{"formula": "Co_6 on hydroxylated monoclinic HfO2(-111) (2.3 terminal, 2.3 bridging OH per nm²)", "case": "minimum-energy piled-up or vertical arrangement", "xc": "r²SCAN+rVV10", "shortest Co-Co distance within the cluster [Å]": 2.21, "shortest distance to a surface O atom [Å]": 1.99, "net Bader charge on the cluster [e]": 0.49, "net Hirshfeld spin moment on the cluster [μB]": 12.1, "adhesion energy against the free cluster frozen in this shape (positive if bound) [eV]": 5.32}